| crystal | symmetry | theory | remark | energy of formation [eV per atom] |
|---|---|---|---|---|
| Au3Ga2B | No. 25 | HSE06 | - | 0.25 |
| NbPd4 | I4/m | MACE-MPA-0 (machine-learned potential) | - | -0.37 |
| BaIn2P2 | R-3m | LDA | - | -0.62 |
| Zr2TaRu6Sn3 | No. 65 | HSE06 | - | -0.57 |
| CoRh3Si8 | P422 | GGA-PBEsol | - | -0.50 |
| YAl2B2N5 | Imm2 | HSE06 | - | -0.92 |
| Mg4Mn4Si3Ge | No. 107 | HSE06 | not the ground state; doubtful | -0.16 |
| Sr2CuO4 | No. 139 | r2SCAN+rVV10 | - | -2.09 |
| La2ScSnN | No. 123 | vdW-DF | - | -1.07 |
| Li2GaAlO4 | No. 82 | TM | - | -2.42 |
| InGaTe3 | No. 11 | MACE-MPA-0+D3(BJ) (machine-learned potential) | - | -0.20 |
| AuAgCl6 | R-3 | WC | - | -0.38 |
| LaNbS4 | C2/c | vdW-DF3-opt1 | doubtful: it includes the strain energy of another functional's geometry | -1.55 |
| Y2IrRh | No. 225 | RPA@r2SCAN | - | -0.90 |
| Na2YAgI6 | No. 146 | r²SCAN | - | -1.44 |
| TiAg2Zn | No. 139 | rev-vdW-DF2 | doubtful: it includes the strain energy of another functional's geometry | 0.00 |
| In3Ga | No. 221 | GGA-PBEsol | - | 0.04 |
| HfNb3C4 | No. 65 | GGA-PBEsol | - | -0.74 |
| La3NOS2 | No. 12 | N12 | doubtful: it includes the strain energy of another functional's geometry | -2.29 |
| La6MnZnN2 | I4/mmm | MACE-MPA-0 (machine-learned potential) | - | -0.56 |
| Nb5Cr | No. 65 | HSE06 | - | 0.23 |
| Cs2NaLiS2 | No. 115 | r²SCAN | - | -1.32 |
| AlGa3N2PAs | Cm | SevenNet-l3i5 (machine-learned potential) | - | -0.29 |
| MgCd3STe3 | Pm | r²SCAN | - | -0.74 |